compound; symmetry; system; theory; remark; result
an N vacancy with added S near the interface of Si3N4 on the polar faces of GaN; -; 1.4 Å into the GaN from interface 1, the Ga face, (0001), of GaN against Si3N4; DFT (r2SCAN); "one site in one model; shallow levels aren't counted"; charge state stable throughout the band gap of GaN 1 e
I adsorbed on clean Al(111), coverage 7.3 nm⁻²; -; removal of one surface atom as AlI(g), 0.83 nm² supercell; RPBE//r²SCAN+rVV10; "not checked against measurements; a rebuilt layer, which a real surface needn't reach; an upper bound"; removal energy at the easiest site found, with any ligands taken from the surface 2.15 eV
vacancy-compensated Gd-doped Pca2₁ ZrO2, Gd on 12.5% of cation sites and vacancies on 3.12% of O sites; -; in-plane lattice fixed to the polar phase's (001) plane at -2% biaxial strain, most stable orientation of this phase, one Zr28Gd4O62 special quasirandom structure; DFT (r2SCAN); not checked against measurements; energy with respect to the monoclinic-phase film 3.8 meV per formula unit
c-Si; -; nearest-neighbor Zn_Si–Cr_i pair, charge +1, spin 3/2, about C3v symmetry, nucleus: Si with 4 Si at 2.34 to 2.35 Å, 4.9 Å from the atom with the most spin, mean of 3 alike; r²SCAN on HSE06 geometries; may be spin-contaminated; atomic spin population (Voronoi partitioning) 0.007 electrons
bond-breaking step N2O* → NO* + N* on chlorine-precovered iridium (111), 7.8 Cl nm⁻²; -; supercell area of 1.03 nm²; rev-vdW-DF2; "this method missed its lab check on clean surfaces' barriers; the search may have missed a lower arrangement of the layer; an earlier saddle may be higher"; "Ea from the adsorbed reactant 0.98 eV; ETS relative to the gas-phase reactant 0.81 eV"
amorphous In-Zn oxide (In:Zn = 1:1); -; "O atom (bonded to 1 In and 2 Zn; 2.52 Å from the defect) at an O vacancy with one H 2.0 Å away (charge -1; as H on metal; the missing O was bonded to 1 In and 3 Zn; the metals nearest to the vacant site are In at 1.6 Å, Zn at 1.9 Å, Zn at 2.1 Å, Zn at 2.6 Å and Zn at 3.3 Å)"; DFT (r2SCAN); "such values missed their lab check; a learned potential made the glass; it may ionize in a larger cell; metals trap two of the electrons, and in HSE06 such forms are almost never as stable as charge +1"; "¹⁷O quadrupole coupling C_Q (eQV_zz/h) 4.57 MHz; electric-field-gradient (EFG) asymmetry η 0.87"
borosilicate glass with four B to 15 Si (modelled as Si30B8O72); -; reaction B-O + HCl → B-Cl + H-O of one molecule with one B-O bond, at one 1.36 Å bond picked for a low transition state, with the attacked B bonded to 3 O, and the leaving O to 1 B and 1 Si at an angle of 138° to the bond; rev-vdW-DF2 on r²SCAN+rVV10 geometries; "barely checked against measurements; the glass is a bond-switching model; probably about 0.2 eV too low, to judge by coupled cluster on molecules; the attacked bond doesn't fully break"; "transition-state energy relative to the gas-phase molecule and pristine glass 0.49 eV; activation energy Ea from the lowest-energy pre-reaction state at the bond 0.90 eV"
monoclinic HfO2; P2_1/c, monoclinic; nearest-neighbor Ta_Hf–H_i pair, net magnetization 0 μB (q = 0), 1 μB (q = -1); HISS; this method missed its lab check; "acceptor ionization energy (0/-) 5.56 eV; acceptor level (0/-) below Ec 1.02 eV"